At the HSE06 hybrid DFT level, gallium at the tin position in Cu2HgSSe3Sn [Cm, No. 8] (substitution level 1/4) shows a calculated widest gap near the Fermi level of 0.568 eV and a calculated gap between filled and empty levels of 0.000 eV. At the r2SCAN0 level, mercury at the aluminum position in antiperovskite AlCY3 (substitution level 1/8) (remark: doubtful) shows a calculated widest gap near the Fermi level of 0.380 eV, a calculated gap between filled and empty levels of 0.380 eV and a net spin moment of the cell of 5 μB. At the r2SCAN meta-GGA level, a neutral titanium vacancy in CaO6PbTi2 [Amm2, No. 38] (30-site supercell) (remark: doubtful) shows a calculated widest gap near the Fermi level of 1.483 eV. According to DFT (PBEsol), neutral interstitial strontium in rock-salt SSr [Fm-3m, No. 225] (32-site supercell) has a calculated widest gap near the Fermi level of 2.329 eV and a calculated gap between filled and empty levels of 0.000 eV. Experiment gives undoped SSr (rock salt, Fm-3m) a band gap of 4.3 eV (indirect).